Relaxed structures from a DFT study of SiH3 adsorbed on Si-terminated NiSi2(111) precovered with 8.7 Cl per nm²

They can include metastable forms and reference structures, such as a clean host or a free molecule. Learned potentials proposed many of the starting structures, and made any amorphous part.

A slab (Cl10H3Ni36Si73), relaxed in rev-vdW-DF2 with the first 54 atoms held:
122
Lattice="11.5344 0 0 -5.7672 9.9891 0 0 0 27.5" pbc="T T F"
Si 0 2.22 6
Si 3.845 2.22 6
Si 7.69 2.22 6
Si -1.922 5.55 6
Si 1.922 5.55 6
Si 5.767 5.55 6
Si -3.845 8.879 6
Si 0 8.879 6
Si 3.845 8.879 6
Ni 1.922 1.11 6.785
Ni 5.767 1.11 6.785
Ni 9.612 1.11 6.785
Ni 0 4.44 6.785
Ni 3.845 4.44 6.785
Ni 7.69 4.44 6.785
Ni -1.922 7.769 6.785
Ni 1.922 7.769 6.785
Ni 5.767 7.769 6.785
Si 0 0 7.57
Si 3.845 0 7.57
Si 7.69 0 7.57
Si -1.922 3.33 7.57
Si 1.922 3.33 7.57
Si 5.767 3.33 7.57
Si -3.845 6.659 7.57
Si 0 6.659 7.57
Si 3.845 6.659 7.57
Si 1.922 1.11 9.139
Si 5.767 1.11 9.139
Si 9.612 1.11 9.139
Si 0 4.44 9.139
Si 3.845 4.44 9.139
Si 7.69 4.44 9.139
Si -1.922 7.769 9.139
Si 1.922 7.769 9.139
Si 5.767 7.769 9.139
Ni 0 0 9.924
Ni 3.845 0 9.924
Ni 7.69 0 9.924
Ni -1.922 3.33 9.924
Ni 1.922 3.33 9.924
Ni 5.767 3.33 9.924
Ni -3.845 6.659 9.924
Ni 0 6.659 9.924
Ni 3.845 6.659 9.924
Si 0 2.22 10.709
Si 3.845 2.22 10.709
Si 7.69 2.22 10.709
Si -1.922 5.55 10.709
Si 1.922 5.55 10.709
Si 5.767 5.55 10.709
Si -3.845 8.879 10.709
Si 0 8.879 10.709
Si 3.845 8.879 10.709
Si 3.87 0.006 12.291
Si 1.93 3.312 12.289
Si 5.793 3.331 12.269
Si 9.626 3.301 12.28
Si -3.797 6.649 12.285
Si 0.023 6.636 12.306
Si 3.876 6.643 12.307
Si -5.736 9.984 12.29
Si 1.959 9.983 12.289
Ni 0.005 2.201 13.05
Ni 3.866 2.228 13.028
Ni 7.692 2.207 13.018
Ni 5.83 5.549 12.997
Ni -1.895 5.498 13.06
Ni 1.938 5.509 13.069
Ni -3.807 8.885 13.053
Ni 0.023 8.889 13.054
Ni 3.891 8.888 13.059
Si 1.943 1.13 13.82
Si -1.896 7.725 13.771
Si 1.96 7.758 13.752
Si 5.81 7.757 13.831
Si 5.782 1.12 13.882
Si 9.606 1.126 13.903
Si 0.023 4.397 13.927
Si 3.914 4.441 13.851
Si 7.726 4.401 13.93
Si 3.93 2.229 15.436
Si 7.635 2.196 15.403
Si 5.894 5.566 15.365
Si -0.015 2.184 15.488
Si -1.88 5.422 15.519
Si 2.058 5.506 15.523
Si 0.06 8.818 15.49
Si -3.799 8.864 15.492
Si 3.952 8.891 15.512
Ni -1.875 7.677 15.991
Ni 2.03 7.735 15.972
Ni 1.961 1.125 16.057
Ni 4.043 4.468 16.117
Ni 5.862 7.74 16.102
Ni 5.766 0.988 16.163
Ni 9.567 1.129 16.188
Ni 0.167 4.412 16.202
Ni 7.701 4.357 16.268
Si 2.184 3.307 16.946
Si 0.108 6.689 16.861
Si 3.937 6.675 16.942
Si -1.965 9.861 16.871
Si 1.986 9.867 16.93
Si 0.042 -0.001 16.976
Si -3.754 6.61 16.983
Si 9.037 2.946 17.597
Si 5.793 4.026 17.578
Cl 5.626 1.984 18.224
Cl -0.646 3.862 18.267
Cl 0.126 6.839 18.926
Cl -2.155 9.741 18.943
Cl 2.405 3.363 19.02
Cl -3.306 6.658 19.009
Cl 3.614 6.958 18.97
Cl 1.777 9.623 18.974
Si 0.032 0.014 19.357
Cl 5.743 4.737 19.526
Cl 8.477 2.672 19.6
H 10.145 0.003 19.787
H 0.711 1.256 19.816
H -5.027 8.784 19.831

A slab (Cl10H3Ni36Si73), relaxed in rev-vdW-DF2 with the first 54 atoms held:
122
Lattice="11.5344 0 0 -5.7672 9.9891 0 0 0 27.5" pbc="T T F"
Si 0 2.22 6
Si 3.845 2.22 6
Si 7.69 2.22 6
Si -1.922 5.55 6
Si 1.922 5.55 6
Si 5.767 5.55 6
Si -3.845 8.879 6
Si 0 8.879 6
Si 3.845 8.879 6
Ni 1.922 1.11 6.785
Ni 5.767 1.11 6.785
Ni 9.612 1.11 6.785
Ni 0 4.44 6.785
Ni 3.845 4.44 6.785
Ni 7.69 4.44 6.785
Ni -1.922 7.769 6.785
Ni 1.922 7.769 6.785
Ni 5.767 7.769 6.785
Si 0 0 7.57
Si 3.845 0 7.57
Si 7.69 0 7.57
Si -1.922 3.33 7.57
Si 1.922 3.33 7.57
Si 5.767 3.33 7.57
Si -3.845 6.659 7.57
Si 0 6.659 7.57
Si 3.845 6.659 7.57
Si 1.922 1.11 9.139
Si 5.767 1.11 9.139
Si 9.612 1.11 9.139
Si 0 4.44 9.139
Si 3.845 4.44 9.139
Si 7.69 4.44 9.139
Si -1.922 7.769 9.139
Si 1.922 7.769 9.139
Si 5.767 7.769 9.139
Ni 0 0 9.924
Ni 3.845 0 9.924
Ni 7.69 0 9.924
Ni -1.922 3.33 9.924
Ni 1.922 3.33 9.924
Ni 5.767 3.33 9.924
Ni -3.845 6.659 9.924
Ni 0 6.659 9.924
Ni 3.845 6.659 9.924
Si 0 2.22 10.709
Si 3.845 2.22 10.709
Si 7.69 2.22 10.709
Si -1.922 5.55 10.709
Si 1.922 5.55 10.709
Si 5.767 5.55 10.709
Si -3.845 8.879 10.709
Si 0 8.879 10.709
Si 3.845 8.879 10.709
Si -1.9 3.306 12.29
Si 1.963 3.309 12.315
Si 5.806 3.306 12.298
Si -3.821 6.639 12.295
Si 0.036 6.643 12.277
Si 3.878 6.682 12.296
Si -5.746 9.983 12.283
Si -1.897 9.955 12.29
Si 1.94 9.979 12.274
Ni 7.727 2.187 13.05
Ni -1.886 5.536 13.035
Ni 5.792 5.541 13.031
Ni 1.966 5.564 13.048
Ni -3.831 8.845 13.025
Ni 0.027 8.848 13.027
Ni 3.868 8.919 13.04
Ni 0.005 2.199 13.053
Ni 3.914 2.163 13.06
Si 1.946 1.08 13.766
Si 0.035 4.427 13.776
Si 3.884 4.409 13.761
Si 7.72 4.412 13.797
Si -1.891 7.761 13.82
Si 1.966 7.793 13.839
Si 5.757 7.775 13.839
Si 5.837 1.049 13.907
Si 9.631 1.106 13.989
Si 0.053 8.796 15.449
Si 3.903 2.131 15.525
Si 0.017 2.198 15.51
Si 7.725 2.178 15.483
Si -1.852 5.545 15.472
Si 2.011 5.503 15.497
Si 5.819 5.556 15.485
Si -3.841 8.83 15.465
Si 3.826 8.938 15.509
Ni 1.935 1.067 15.992
Ni 0.085 4.431 16.011
Ni 3.926 4.35 15.986
Ni 7.752 4.438 16.027
Ni -1.921 7.738 16.067
Ni 1.983 7.681 16.085
Ni 5.761 7.78 16.087
Ni 5.803 1.032 16.184
Ni 9.643 1.15 16.362
Si 1.979 3.271 16.862
Si 5.839 3.347 16.894
Si -1.858 3.431 16.93
Si 0.036 6.636 16.943
Si 3.915 6.583 16.924
Si -2.002 9.921 16.919
Si 7.696 6.646 16.959
Si -5.667 9.962 16.997
Cl 6.635 0.349 18.221
Si 8.783 0.581 18.396
Cl 1.962 3.142 18.928
Cl -1.619 4.048 18.902
Cl 3.915 5.809 18.867
Cl 5.982 3.361 18.962
Cl 7.511 6.681 19.026
Cl -2.084 9.929 19.001
Cl 0.411 0.109 19.054
Cl 3.333 8.631 19.072
Si 0.062 6.801 19.332
H 0.674 8.095 19.713
H -1.339 6.753 19.822
H 0.875 5.669 19.852
Cl 8.814 1.511 20.25

A slab (Cl10H3Ni36Si73), relaxed in rev-vdW-DF2 with the first 54 atoms held:
122
Lattice="11.5344 0 0 -5.7672 9.9891 0 0 0 27.5" pbc="T T F"
Si 0 2.22 6
Si 3.845 2.22 6
Si 7.69 2.22 6
Si -1.922 5.55 6
Si 1.922 5.55 6
Si 5.767 5.55 6
Si -3.845 8.879 6
Si 0 8.879 6
Si 3.845 8.879 6
Ni 1.922 1.11 6.785
Ni 5.767 1.11 6.785
Ni 9.612 1.11 6.785
Ni 0 4.44 6.785
Ni 3.845 4.44 6.785
Ni 7.69 4.44 6.785
Ni -1.922 7.769 6.785
Ni 1.922 7.769 6.785
Ni 5.767 7.769 6.785
Si 0 0 7.57
Si 3.845 0 7.57
Si 7.69 0 7.57
Si -1.922 3.33 7.57
Si 1.922 3.33 7.57
Si 5.767 3.33 7.57
Si -3.845 6.659 7.57
Si 0 6.659 7.57
Si 3.845 6.659 7.57
Si 1.922 1.11 9.139
Si 5.767 1.11 9.139
Si 9.612 1.11 9.139
Si 0 4.44 9.139
Si 3.845 4.44 9.139
Si 7.69 4.44 9.139
Si -1.922 7.769 9.139
Si 1.922 7.769 9.139
Si 5.767 7.769 9.139
Ni 0 0 9.924
Ni 3.845 0 9.924
Ni 7.69 0 9.924
Ni -1.922 3.33 9.924
Ni 1.922 3.33 9.924
Ni 5.767 3.33 9.924
Ni -3.845 6.659 9.924
Ni 0 6.659 9.924
Ni 3.845 6.659 9.924
Si 0 2.22 10.709
Si 3.845 2.22 10.709
Si 7.69 2.22 10.709
Si -1.922 5.55 10.709
Si 1.922 5.55 10.709
Si 5.767 5.55 10.709
Si -3.845 8.879 10.709
Si 0 8.879 10.709
Si 3.845 8.879 10.709
Si -1.893 3.305 12.269
Si 1.944 3.304 12.291
Si 5.791 3.334 12.284
Si -3.802 6.643 12.277
Si 0.021 6.641 12.285
Si 3.884 6.651 12.309
Si -5.725 9.962 12.291
Si -1.904 9.971 12.293
Si 1.959 9.981 12.306
Ni 0.027 2.186 13.045
Ni 3.864 2.203 13.041
Ni 7.705 2.23 13
Ni -1.884 5.508 13.015
Ni 1.939 5.517 13.05
Ni -3.803 8.844 13.049
Ni 0.01 8.861 13.041
Ni 5.83 5.552 13.053
Ni 3.904 8.874 13.08
Si 1.943 1.07 13.824
Si 5.798 1.101 13.821
Si 3.905 4.434 13.771
Si 1.946 7.76 13.75
Si 9.619 1.128 13.864
Si 0.021 4.402 13.882
Si 7.736 4.444 13.935
Si -1.9 7.709 13.9
Si 5.826 7.756 13.92
Si 7.679 2.255 15.373
Si -1.827 5.452 15.394
Si 0.033 2.212 15.461
Si 3.909 2.209 15.485
Si 2.004 5.568 15.479
Si 5.905 5.579 15.51
Si -3.782 8.813 15.495
Si 0.002 8.883 15.488
Si 3.878 8.973 15.534
Ni 3.957 4.454 15.99
Ni 1.962 7.816 15.971
Ni 1.987 1.062 16.061
Ni 5.812 1.122 16.082
Ni 9.563 1.217 16.145
Ni 0.168 4.446 16.159
Ni -1.876 7.664 16.177
Ni 5.741 7.84 16.192
Ni 7.8 4.431 16.275
Si 7.691 0.009 16.942
Si 2.115 3.29 16.873
Si 0.121 6.733 16.929
Si 3.805 6.654 16.858
Si -0.027 0.156 16.972
Si 5.812 3.344 16.986
Si -1.857 9.941 16.971
Si 9.057 2.975 17.577
Si -3.168 6.308 17.61
Cl -0.646 3.905 18.221
Cl 6.58 7.386 18.263
Cl 2.263 3.155 18.945
Cl 3.625 6.52 18.919
Cl 5.493 3.575 19.02
Cl 0.372 6.783 18.98
Cl 1.922 9.595 18.971
Cl -1.761 9.925 19.046
Si 0.002 0.256 19.365
Cl 8.454 2.595 19.527
Cl -2.678 5.994 19.624
H -0.396 1.626 19.768
H 4.773 9.248 19.846
H -4.408 9.926 19.874

A slab (Cl10Ni36Si72), relaxed in rev-vdW-DF2 with the first 54 atoms held:
118
Lattice="11.5344 0 0 -5.7672 9.9891 0 0 0 27.5" pbc="T T F"
Si 0 2.22 6
Si 3.845 2.22 6
Si 7.69 2.22 6
Si -1.922 5.55 6
Si 1.922 5.55 6
Si 5.767 5.55 6
Si -3.845 8.879 6
Si 0 8.879 6
Si 3.845 8.879 6
Ni 1.922 1.11 6.785
Ni 5.767 1.11 6.785
Ni 9.612 1.11 6.785
Ni 0 4.44 6.785
Ni 3.845 4.44 6.785
Ni 7.69 4.44 6.785
Ni -1.922 7.769 6.785
Ni 1.922 7.769 6.785
Ni 5.767 7.769 6.785
Si 0 0 7.57
Si 3.845 0 7.57
Si 7.69 0 7.57
Si -1.922 3.33 7.57
Si 1.922 3.33 7.57
Si 5.767 3.33 7.57
Si -3.845 6.659 7.57
Si 0 6.659 7.57
Si 3.845 6.659 7.57
Si 1.922 1.11 9.139
Si 5.767 1.11 9.139
Si 9.612 1.11 9.139
Si 0 4.44 9.139
Si 3.845 4.44 9.139
Si 7.69 4.44 9.139
Si -1.922 7.769 9.139
Si 1.922 7.769 9.139
Si 5.767 7.769 9.139
Ni 0 0 9.924
Ni 3.845 0 9.924
Ni 7.69 0 9.924
Ni -1.922 3.33 9.924
Ni 1.922 3.33 9.924
Ni 5.767 3.33 9.924
Ni -3.845 6.659 9.924
Ni 0 6.659 9.924
Ni 3.845 6.659 9.924
Si 0 2.22 10.709
Si 3.845 2.22 10.709
Si 7.69 2.22 10.709
Si -1.922 5.55 10.709
Si 1.922 5.55 10.709
Si 5.767 5.55 10.709
Si -3.845 8.879 10.709
Si 0 8.879 10.709
Si 3.845 8.879 10.709
Si 3.868 0 12.286
Si 1.931 3.311 12.286
Si 5.789 3.327 12.276
Si 9.624 3.304 12.276
Si -3.8 6.645 12.283
Si 0.023 6.633 12.308
Si 3.875 6.644 12.306
Si -5.738 9.987 12.278
Si 1.956 9.983 12.287
Ni 0.003 2.205 13.042
Ni 3.861 2.216 13.033
Ni 7.693 2.205 13.03
Ni 5.824 5.55 13.009
Ni -3.812 8.88 13.041
Ni -1.893 5.503 13.066
Ni 1.94 5.51 13.073
Ni 0.021 8.881 13.057
Ni 3.889 8.893 13.052
Si 1.933 1.124 13.847
Si -1.907 7.731 13.778
Si 1.965 7.759 13.756
Si 5.78 1.113 13.89
Si 9.611 1.129 13.923
Si 0.023 4.393 13.937
Si 3.911 4.43 13.86
Si 7.723 4.402 13.939
Si 5.806 7.761 13.851
Si 3.929 2.21 15.442
Si 7.641 2.187 15.421
Si 5.885 5.567 15.387
Si -0.009 2.195 15.459
Si -1.883 5.413 15.53
Si 2.063 5.495 15.532
Si 0.05 8.803 15.493
Si -3.805 8.856 15.455
Si 3.938 8.893 15.481
Ni -1.891 7.669 15.999
Ni 2.027 7.728 15.975
Ni 1.949 1.109 16.093
Ni 4.038 4.446 16.131
Ni 5.844 7.755 16.136
Ni 5.771 0.964 16.172
Ni 9.59 1.128 16.226
Ni 0.175 4.413 16.214
Ni 7.697 4.356 16.28
Si 0.101 6.687 16.864
Si -1.982 9.85 16.893
Si 2.004 9.856 16.937
Si 0.042 0.005 16.96
Si 2.182 3.284 16.975
Si -3.773 6.618 16.995
Si 3.925 6.665 16.954
Si 9.048 2.96 17.61
Si 5.79 3.999 17.591
Cl 5.65 1.949 18.229
Cl -0.644 3.888 18.277
Cl 0.081 6.893 18.923
Cl 2.374 3.255 19.05
Cl -3.414 6.716 19.034
Cl 3.571 6.866 18.981
Cl 1.908 9.627 18.99
Cl -2.168 9.74 18.961
Cl 5.727 4.682 19.547
Cl 8.491 2.681 19.608
